formula & symmetry & case & theory & remark & result & experiment \\
\hline
ScYO3 & P3m1 & - & PBE & - & volume 12.6 Å³/atom & - \\
Hf2MoN3 & I4/mmm & - & PBE & doubtful & density of states within about 0.2 eV of the Fermi level 0.432 states/eV per atom & - \\
NaMg2Ta3O10 & P4/mmm & - & SevenNet-l3i5+D3(BJ) (machine-learned potential) & - & volume 14.0 Å³/atom & - \\
WNbS4 & Cm & - & r²SCAN+D3(BJ) & - & formation energy -1.12 eV/atom & - \\
SnZrPb2O6 & P4/mmm & - & LDA & - & calculated band gap 2.41 eV & - \\
Mo2Nb2Ta2C3 & C2/m & (001) in-plane biaxial strain of +1.5% & MACE-MPA-0 (machine-learned potential) & - & volume 13.7 Å³/atom & - \\
Al3YO6 & C2/m & - & LDA & - & electron effective mass 0.39 m_e & - \\
CaF2 & Fm-3m & - & PBEsol & - & lowest optical phonon at the zone centre (negative if imaginary) 250.3 cm⁻¹; mean electronic relative permittivity 2.316; long-wavelength refractive index (mean over directions) 1.522; birefringence (extraordinary less ordinary index) 0.000 & electronic permittivity 2.05, refractive index 1.434 (fluorspar, at 589 nm); CaF2 (Fm-3m): size of the birefringence 0.0025 (evaporated film, from columnar microstructure, optic axis normal to film) \\
NiAs-type RhTe & - & - & PBE & - & density of states within about 0.2 eV of the Fermi level 0.614 states/eV per atom; mean Fermi velocity 5.103 10⁵ m/s & - \\
HfSc2BaO6 & P4/mmm & - & HSE06 & - & calculated band gap 2.87 eV & - \\
YPdSn & F-43m & - & MACE-MPA-0 (machine-learned potential) & - & volume 25.0 Å³/atom & - \\
TiBa3O5 & I4/mcm & (110) in-plane biaxial strain of -0.5% & vdW-DF2 & - & calculated smallest direct gap 2.781 eV & - \\
211 MAX phase AlV2C & - & uniaxial [0001] strain of +2% & revTPSS & - & calculated band gap 0.00 eV & unstrained AlV2C (MAX phase, P63/mmc): band gap 0 eV (a metal, no gap) \\
In3Al2BN6 & P31m & +0.5% uniaxial strain along [0001] & PET-MAD-S 1.6 (machine-learned potential) & - & energy relative to the unstrained cell 0.326 meV/atom; uniaxial stress, positive in tension 1.726 GPa & - \\
NaSb & F-43m & - & MS2 & doubtful: it includes the strain energy of another functional's geometry & energy relative to the P21/c structure 1086 meV/atom & - \\
CdBr2 & - & sheet & PBE & - & calculated smallest direct gap 3.206 eV & - \\